| Compound | Symmetry | System | measured | Method | Result |
|---|---|---|---|---|---|
| brucite MgH2O2 | P-3m1 | +3% biaxial strain in the (0001) plane, other dimensions held | - | HSE06@PBE | calculated direct band gap 6.053 eV |
| zinc selenide | - | +0.8% biaxial strain parallel to (001) | unstrained ZnSe (F-43m): band gap = 2.58 eV (298 K, direct) | HSE06@PBE | calculated E_gap 2.29 eV |
| rock-salt CaO | Fm-3m | +1.5% uniaxial strain along [001] | unstrained CaO (Fm-3m): band gap = 7.0 eV | HSE06@PBE | calculated E_gap 5.59 eV |
| indium(I) iodide | Cmcm | P = 2 GPa | - | DFT (PBEsol) | bulk elastic modulus 32 GPa |
| CsCl-type ruthenium aluminide | - | - | - | DFT (LDA) | mean density of states in a window of roughly ±0.2 eV centred on EF 0.755 states/eV per atom; mean carrier speed at the Fermi energy 5.793 10⁵ m/s; direction-averaged ωp 7.975 eV; direction-averaged resistivity scaling figure of merit (ρ0λ) 5.482 10⁻¹⁶ Ω m² |
| calcite (calcium carbonate) | - | - | - | DFT (PBE) | directionally averaged hole effective mass (harmonic mean) 2.503 m_e |
| antifluorite magnesium stannide | - | -1.5% biaxial strain parallel to (001) | - | DFT (PBEsol) | lowest optical phonon frequency at Γ (imaginary shown as negative) 196.3 cm^-1 |
| YPtP | F-43m | - | - | PET-OMAD-S (machine-learned potential) | ΔEf -1.08 eV atom⁻¹ |